PBEsol ΔSCF on HSE06 geometries predicts that a Hf atom (bonded to 7 O at 1.96 to 2.69 Å; 2.3 Å from the defect's centre; 2.0 Å into the amorphous HfO2 from the interface at the Ga face (0001) of GaN) at an O vacancy (charge +2; 2.5 Å into the amorphous HfO2 from the interface at the Ga face (0001) of GaN) in a stack of HfO<sub>2</sub> layer on the (0001) surface of GaN (remark: atoms' shifts narrowly missed their lab check; one small model of the interface; the frozen core made Hf's shifts 21% too large in test molecules) has a core-level Hf 4f binding-energy shift (relative to the mean line inside the amorphous HfO2 without the defect) of 0.67 eV, an initial-state part of the Hf 4f shift (relative to the mean line inside the amorphous HfO2 without the defect) of 0.70 eV and a final-state (screening) part of the Hf 4f shift (relative to the mean line inside the amorphous HfO2 without the defect) of -0.03 eV.

transition-state theory on PBEsol with r2SCAN+rVV10's prefactor predicts that one Sn adatom at the triangular-microfaceted B step of the Ag(111) surface (remark: the same calculation in r2SCAN+rVV10 missed its lab check on barriers; the adatom is metastable, as it's lower once it enters or rearranges the surface; the prefactor is assumed, and may be tenfold off; only a scale, as the barrier is under 3 kT) has a rate per path of descending the step by exchange (25 °C) of 9.8e+11 s⁻¹, a rate per path of descending the step by exchange (100 °C) of 1e+12 s⁻¹, a rate per path of descending the step by exchange (250 °C) of 1.1e+12 s⁻¹ and a rate per path of descending the step by exchange (400 °C) of 1.1e+12 s⁻¹.

r2SCAN predicts that Ru_Si substitutional defect at the coincidence-site interface of tetragonal-phase MoSi<sub>2</sub>(110) and Ti-terminated TiN(111) (0.71 nm² of interface per solute atom, surface cell ratio 4:9, relative rotation 0.1°, residual TiN strain 0.9% / 0.6%) (remark: not checked against measurements; an idealized interface, with no sites tried inside the TiN; may not be fully relaxed; the conductor would break within itself first) has a free-surface segregation energy from a substitutional site in bulk MoSi2 (negative if bound) (solute on the TiN fracture surface) of -2.20 eV.

G0W0@ωB97X-D3(BJ)//ωB97X-D3(BJ) gives gaseous GaCl(NEt2) (name: chloro(diethylamido)gallium) (remark: not checked against measurements) a binding energy of occupied level 25 (counted from the highest, with levels of like energy grouped) of 27.8 eV.

LAK on r2SCAN geometries predicts that Si-substituted rutile GeO<sub>2</sub> (P42/mnm) ([Si] = 1.5×10²¹ cm⁻³, 4.17% of Ge sites) (periodic charge-neutral doping, pristine r2SCAN lattice constants, SOC not included) (remark: not checked against measurements) has a shift of the valence band edge on doping (aligned at the host's cores) of 0.030 eV, a spectral weight kept by the valence band edge of 99 %, a share of the valence band edge on Si of 0.0 %, a shift of the conduction band edge on doping (aligned at the host's cores) of 0.023 eV, a spectral weight kept by the conduction band edge of 100 % and a share of the conduction band edge on Si of 1.2 %.

binary-encounter-Bethe (BEB) theory on Hartree-Fock orbitals with an ωB97M-V threshold gives gaseous ScCp2(SiH3) (name: bis(cyclopentadienyl)(silyl)scandium) (remark: not checked against measurements) an electron-impact ionization rate coefficient (Maxwellian electrons, kT = 2 eV) of 1.6e-15 m³/s, an electron-impact ionization rate coefficient (Maxwellian electrons, kT = 3 eV) of 9.6e-15 m³/s, an electron-impact ionization rate coefficient (Maxwellian electrons, kT = 5 eV) of 5e-14 m³/s and an electron-impact ionization rate coefficient (Maxwellian electrons, kT = 10 eV) of 2.3e-13 m³/s.

HISS + one-dimensional multiphonon theory with HSE06 coupling predicts that a pair made of Ba substituting for Hf and an O monovacancy (BaHf–VO) in monoclinic hafnium(IV) oxide (3-fold Hf-coordinated O site, mean distance 2.08 Å, total magnetic moment 0 μB for q = 0 and 1 μB for q = -1) (remark: such values missed their lab check badly, and real capture can be far faster) has a direct multiphonon capture cross-section at 300 K (electron capture at charge 0) of 8.5e-15 cm².

r2SCAN+rVV10 predicts that a rock-salt MgO supercell with 2 of its 16 Mg atoms replaced by Zn (one quasi-random cell, stress-free, space group Fmmm, pseudocubic axes a ≤ b ≤ c) (remark: not checked against measurements) has a lattice constant a of 4.196 Å, a lattice constant b of 4.197 Å, a lattice constant c of 4.197 Å and a volume per formula unit of 18.47 Å³.

PBEsol predicts that the polar Pca2₁ phase of HfO<sub>2</sub> with 6.25 cat.% Sn (film orientation (001), 0% biaxial strain, Hf<sub>30</sub>Sn<sub>2</sub>O<sub>64</sub> simulation cell, one quasi-random structure) (remark: not checked against measurements) has a mean static permittivity (at fixed strain) of 22.2, a static permittivity normal to the film (at fixed strain) of 22.8, a mean optical permittivity of 5.14, a static permittivity along the long axis a (at fixed strain) of 19.6, a static permittivity along b (at fixed strain) of 24.4 and a static permittivity along the polar axis c (at fixed strain) of 22.8.

HSE06 on r2SCAN+rVV10 geometries predicts that a free-standing (011) film of 8 cation layers cut from polar orthorhombic (Pca21) ZrO2 (polar axis c, with 1 × (F⁻ added on the positive face and H⁺ added on the negative face) per 38 Å² cell) (remark: not checked against measurements; the bare film is only metastable; sensitive to the arrangement of H) has a change in ionisation energy from the bare film (from the bulk band edge, mean of both faces) of 1.16 eV.

LDA predicts that wurtzite GaN with Be on 16.7% of the cation sites and Ge on 16.7% of the cation sites (stress-free, one quasi-random Ga32Be8Ge8N48 cell) (remark: not checked against measurements) has a lattice constant a of 3.089 Å and a lattice constant c of 5.035 Å.

PBEsol gives polar orthorhombic (Pca21) Hf0.5Zr0.5O2 with Ba on 3.12% of the cation sites and Ta on 6.25% of the cation sites (stress-free, one quasi-random Zr15Hf14Ta2BaO64 cell, uniform polarization reversal through the tetragonal structure) (remark: the same calculation in r2SCAN+rVV10 missed its lab check; real films switch at far lower fields) an intrinsic coercive field from the path's steepest slope (forward) of 12.5 MV/cm and an intrinsic coercive field from the path's steepest slope (backward) of 12.3 MV/cm.

B3LYP-D4/C-PCM gives aqueous HO<sub>2</sub>⁻ oxidizing the Si-Si bond of the SiGe model cluster Si(OH)<sub>3</sub>-Si(SiH<sub>3</sub>)<sub>2</sub>GeH<sub>3</sub> (explicit solvation by 3 extra waters, 1 molar etchant, oxidation in more than one elementary step) (remark: this method missed its lab check) a Gibbs energy rise at 25 °C (between the two points that set ωB97M-V's barrier) of 43.2 kJ/mol.

r2SCAN + T-matrix and Boltzmann transport gives C substituting for N (CN) in beta-trisilicon tetranitride (P6<sub>3</sub>/m, no. 176) (2c N site (threefold axis), q = +1, C off-site, no free-carrier scattering, direction-averaged) (remark: this method missed its lab check on dopants that give free carriers; the defect's scattering is probably a little low; this method makes the pure crystal's conductivity far too high; a defect's relative effect may be much too large) a threshold defect concentration (lowering the lattice thermal conductivity at 300 K by 10%) of 1.9e+19 cm⁻³ and a threshold defect concentration (lowering the lattice thermal conductivity at 300 K by 50%) of 3.3e+20 cm⁻³.

r2SCAN+rVV10 predicts that a cluster of 6 gold atoms on the tungsten (110) surface with half a monolayer of oxygen ordered (2×1) in threefold hollow sites (most stable configuration found, no reaction with the surface) (remark: this method missed its lab check; a larger cell may hold a lower, longer shape) has a binding energy per atom against isolated adatoms (positive if bound) of -0.05 eV, an energy to detach one atom as an isolated adatom of 0.11 eV, an energy per atom relative to the bulk metal of 0.38 eV, a binding energy per atom against free atoms (positive if bound) of 3.44 eV, an energy to split into adsorbed clusters of 4 and 2 atoms of -0.40 eV and an energy to split into adsorbed clusters of 3 and 3 atoms of -1.19 eV.

LAK on r2SCAN geometries predicts that a Zn atom (bonded to 4 O; 2.41 Å from the defect) at interstitial H (charge +1; as a hydroxyl; nearest metals Ga at 2.3 Å, Zn at 2.4 Å, Zn at 2.4 Å, Ga at 2.7 Å and Ga at 3.0 Å) in amorphous 1:4:1 indium-gallium-zinc oxide (remark: such values missed their lab check; a learned potential made the glass) has a quadrupole coupling C_Q of ⁶⁷Zn of 14.3 MHz.

optB86b-vdW on r2SCAN geometries gives Na diffusing by the vacancy mechanism in titanium (P6<sub>3</sub>/mmc, no. 194) (on the Ti sublattice, in a pair with one Ti vacancy) (remark: the same calculation in r2SCAN missed its lab check on differences between solutes; a structure wasn't relaxed in its final electronic state) an activation energy of diffusion with equilibrium vacancies of 2.51 eV and an activation energy of diffusion at a fixed vacancy concentration of 0.33 eV.

PBEsol ΔSCF on r2SCAN+rVV10 geometries predicts that an N atom (bonded to 2 C and Ta, and to Si of the surface) of intact adsorbed Ta(NMe2)5 on clean NiSi(010) surface (indexed in Pnma with b as the shortest axis) (adsorbate coverage of 0.44 per nm²) (remark: its lab check passed, but had no case like this; the thin slab distorts; the surface is metastable, as it has a lower form; at best metastable, as a reacted form is lower) has a core-level N 1s binding energy (from the Fermi level, calibrated to one measured line) of 400.06 eV.

HSE06 predicts that Os substituting for In (OsIn) in bixbyite diindium trioxide (Ia-3, no. 206) (In site with O coordination number 6 and average bond distance 2.19 Å, supercell moment 2 μB for charge +3, 3 μB for charge +2, metastable atomic arrangement for charge +2) (remark: the host also self-traps holes; such energies were too low in their lab check) has a vertical photoionization energy (hole release from charge +3) of 2.11 eV.

r2SCAN predicts that a near-interface O interstitial at Al<sub>2</sub>SiO<sub>5</sub> on GaN(0001) (0.4 Å into the amorphous Al2SiO5 from interface 2, the N face, (000-1), of GaN against Al2SiO5, bonded to 1 H + 1 N at charge 0, bonded to 2 Al at charge -2, Fermi level at the VBM of GaN, against O2 molecules) (remark: one site in one model; includes a wider rearrangement of the stack; not checked against measurements) has a formation energy (charge -2) of 0.23 eV.

r2SCAN gives Al on Sc's site next to interstitial H in cubic Sc2O3 (Ia-3) (charge +1, C1 symmetry, atom: the defect's H, with 1 O and 1 Sc as neighbours) a single-atom (Einstein) wavenumber (stiffest axis, with all other atoms held) of 3120 cm-1, a single-atom (Einstein) wavenumber (middle axis, with all other atoms held) of 1043 cm-1 and a single-atom (Einstein) wavenumber (softest axis, with all other atoms held) of 842 cm-1.

r2SCAN gives a Zn atom (with a share of the trapped electrons; neighbours O at 1.97, 2.05 and 2.08 Å; nearest metal Ga at 2.48 Å; 2.02 Å from the defect) at an O vacancy (charge 0; the missing O was bonded to 2 Ga and 2 Zn; nearest metals Ga at 1.3 Å, Zn at 1.8 Å, Zn at 2.0 Å, Ga at 2.4 Å and Ga at 3.2 Å) in amorphous 1:2:1 indium-gallium-zinc oxide (remark: a learned potential made the glass; includes a lasting rearrangement of the glass) a gain of s electrons in the atom's sphere (relative to the same atom without the defect) of 0.06.

r2SCAN+rVV10 gives the polar Pca2₁ phase of HfO<sub>2</sub> with 3.12 cat.% Al and H on 1.56% of anion sites (stress-free, Hf<sub>31</sub>AlO<sub>63</sub>H SQS supercell, one configuration) a mean Born effective charge of Al of 3.41 e, a mean Born effective charge of Hf of 5.18 e, a mean Born effective charge of O of -2.59 e and a mean Born effective charge of H of -0.88 e.

harmonic transition-state theory on RPBE//rev-vdW-DF2 gives CH<sub>3</sub>CH<sub>2</sub>CH<sub>2</sub>CH<sub>3</sub>(ads) → CH<sub>3</sub>CH<sub>2</sub>CH<sub>2</sub>CH<sub>2</sub>(ads) + H(ads) on the Rh(100) surface a log10 of the backward rate constant in s⁻¹ (300 °C, per site at unit coverages) of 9.0 and a log10 of the reaction probability per collision from the gas (300 °C) of -11.5.

rev-vdW-DF2 predicts that the band of the skeletal bend at N bonded to two C, Hf and N (mixed with the skeletal bend at Hf bonded to two Cl, two N and two O; 2 modes per cell) at the reacting site after the step O-HfCl3* + Me2NNH2 → O-HfCl2(NHNMe2)* + HCl (earlier: HfCl4 binds at O-H and loses Cl as HCl) on α-cristobalite SiO<sub>2</sub>(101) surface with 4.9 single silanol groups per nm² (cell area 1.6 nm²) (remark: such values missed their lab check in r2SCAN+rVV10; the product may have lower forms) has a harmonic wavenumber (intensity-weighted mean) of 466 cm-1.

PBEsol on r2SCAN+rVV10 geometries predicts that a ferroelectric o-phase (Pca21) Hf<sub>0.5</sub>Zr<sub>0.5</sub>O<sub>2</sub> (001) layer between two grounded Ta-terminated TaN (111) contacts (8 cation planes thick, ordered alloy, rock-salt TaN strained to fit the film, abrupt single-domain model, polarization counted from cubic fluorite, with 1/2 O added and 1/2 H added for each outermost cation at its top interface, polarized toward the top interface) (remark: not checked against measurements; an electrode reconstructed; an electrode reconstructed in the reference capacitor) has a shift of the top interface's electron barrier from the stoichiometric interface's of -0.48 eV.

PBEsol predicts that the band of the bend of OH bonded to In and Zn (mixed with the Ga-O stretch of O bonded to Ga and Si; the lower in wavenumber of 2 such; one mode per cell) at the reacting site after the step O-H* + O-SiH2(NEt2)* → (O)2SiH2* + HNEt2 (earlier: SiH2(NEt2)2 binds at O-H and loses NEt2 as HNEt2) on amorphous InGaZnO<sub>4</sub> surface carrying 6.9 × 10¹⁴ OH/cm² (cell area 1.2 nm²) (remark: such values missed their lab check in r2SCAN+rVV10; one small patch, and a learned potential made the glass; the product may have lower forms; less sure, as it couples to atoms that were held) has a harmonic wavenumber of 616 cm-1.

PBEsol on r2SCAN+rVV10 geometries gives an unsupported 6-cation-layer slab model of the rutile (P42/mnm) SnO<sub>2</sub> (110) surface (2×1 cell, bare, doped with 2 N for O and 1 O vacancy per 43 Å² cell, dopants in the middle layers) (remark: not checked against measurements) a solution energy (taking up NH3 and giving off H2O) of 2.620 eV per N and a magnitude of the change on doping in the vacuum-level step of 0.02 eV.

HISS gives a Ge dangling bond (backed by three Ge) near the interface of Al2O3 on Ge(001) (0.7 Å into the Ge from interface 1, the upper (001) face of Ge against Al2O3, total charge 0, reaction: Ge• + NH3 → Ge-NH2 + H) (remark: one path at one site in one model; the bonds that change differ from those named; the released atom ends up bonded, not free; a carrier stays in the bands, so the reacting atoms have another charge; not checked against measurements) a forward barrier of 1.38 eV, a reverse barrier of 1.70 eV and a reaction energy (final less initial state) of -0.33 eV.

r2SCAN+rVV10//rev-vdW-DF2 predicts that TaI<sub>5</sub> on Si-terminated TaSi<sub>2</sub>(10-12) with a preadsorbed N(CH<sub>3</sub>)<sub>2</sub> density of 3.9 × 10¹⁴ cm⁻² (surface cell area 1.53 nm²) (remark: a rough estimate, and no saddle) has an energy to press the molecule through the layer, relative to the gas of 1.39 eV.

HSE06+D3(BJ)//r2SCAN+rVV10 gives a lone Si adatom on an octahedrally coordinated (1T) PtSe<sub>2</sub> monolayer (remark: not checked against measurements; the adatom is metastable, as it's lower once it enters or rearranges the surface; D3's coefficients switch near this geometry) an adsorption energy from the free atom (negative if bound) of -2.943 eV.

HSE06 on r2SCAN geometries predicts that a Ga atom (bonded to 6 O; to 5 O without the defect; 2.45 Å from the defect) at an O vacancy holding two H (charge +2; as one H on metal and a hydroxyl; the missing O was bonded to 2 In and 1 Ga; nearest metals Ga at 1.7 Å, In at 2.3 Å, In at 2.9 Å, In at 3.3 Å and Zn at 3.4 Å) in amorphous 3:1:1 indium-gallium-zinc oxide (remark: such values missed their lab check; a learned potential made the glass; includes a lasting rearrangement of the glass) has a quadrupole coupling C_Q of ⁷¹Ga of -23.4 MHz.